Calculated properties

bixbyite In₂O₃ (space group Ia-3), complex formed by a Mo substitutional on In and a Si substitutional on In, charge +2, spin 1, on the In site with 6 O at a mean 2.19 Å and the In site with 6 O at a mean 2.19 Å, about C1 symmetry, nucleus: Si with 4 O at 1.68 to 1.70 Å, part of the defect, 3.38 Å from the atom with the most spin / HSE / integrated spin magnetization in the atom's Voronoi volume: 0.002 electrons / local s-channel spin population (PAW-sphere projection): 0.001 electrons / p-projected spin magnetization within the atom's PAW sphere: 0.001 electrons
amorphous In-Ga-Zn-O (In:Ga:Zn = 1:3:2), O atom (bonded to 2 Ga and 1 Zn at 1.91 to 2.01 Å), pristine structure from quench run 8 / LAK on r2SCAN geometries (remark: such values missed their lab check; a learned potential made the glass) / C_Q(¹⁷O): 3.37 MHz
amorphous In-Ga-Zn oxide (In:Ga:Zn = 2:1:1), O atom (bonded to 2 In and 1 Ga; 1.87 Å from the defect) at interstitial H (charge +1; as a hydroxyl; nearest metals Ga at 2.3 Å, In at 2.6 Å, In at 2.8 Å, Ga at 3.1 Å and In at 3.2 Å) / r²SCAN (remark: not checked against measurements; a learned potential made the glass; includes a lasting rearrangement of the glass; without the cell's charged background, about 0.2 eV higher per unit of positive charge; with the core hole its sign may differ) / initial-state chemical shift of the O 1s binding energy from its mean in the defect-free film: 0.03 eV / initial-state ΔBE(O 1s) vs. the same atom without the defect: 0.15 eV
an N dangling bond (backed by two Si and one Ga) with added F near the interface of Si3N4 on the polar faces of Al0.25Ga0.75N, 1.3 Å into the amorphous Si3N4 from interface 1, the metal face, (0001), of Al0.25Ga0.75N against Si3N4 / HSE (remark: one site in one model; the site was built around H, so may be tight; a lower structure may be missing; the passivant also bonds to other atoms; not checked against measurements) / F binding energy E_b (free-atom reference, E_F at the Al₀.₂₅Ga₀.₇₅N VBM, positive = bound): 0.41 eV
H₃O⁺-assisted HF scission of the B–N bond in B(NH₂)₂–NHB(NH₂)₂ in water (boron nitride cluster model), associative mechanism, 3 additional explicit waters, preformed etchant complex at 1 mol/L / LC-ωPBE-D3(BJ)/SMD//B3LYP-D4 (remark: this method missed its lab check; in ωB97M-V/SMD it lies below a neighboring minimum, so is no barrier from that side) / G_rel of the 3rd TS (H transfer, T = 25 °C, zero at separated reactants): -65.0 kJ/mol / free energy of the H-transfer transition state TS4 relative to the isolated reactants at 25 °C: -67.8 kJ/mol
RhF₅I + HI → RhF₄I₂ + HF (gas-phase protonolysis) / ωB97X-D3(BJ) (remark: a species has a lower, rearranged form) / length of the new rhodium–iodine bond in the first reaction product: 2.57 angstrom / Rh-I Mayer BO (bond formed, product 1): 0.69 / Hirshfeld charge of Rh in the first product: 0.55 e
amorphous gallium-zinc oxide (1:1 Ga:Zn), O atom (bonded to 1 Ga and 3 Zn; 2.95 Å from the defect) at an O vacancy holding two H (charge 0; as two H on metals; the missing O was bonded to 2 Ga and 1 Zn; nearest metals Ga at 1.8 Å, Ga at 2.1 Å, Zn at 2.1 Å, Ga at 3.5 Å and Zn at 3.7 Å) / LAK on r2SCAN geometries (remark: such values missed their lab check; a learned potential made the glass) / C_Q(¹⁷O): 3.09 MHz
the product complex of the gas-phase ligand exchange IrH3F3 + AlH3 → IrH4F2 + AlH2F, quartet / r2SCAN-D4//ωB97X-D3(BJ) (remark: not checked against measurements; a species has a lower, rearranged form; strong spin-orbit coupling is left out; a species is a high-lying quartet, not what would really form) / relative enthalpy at 298 K (vs. separated reactants): -422.2 kJ/mol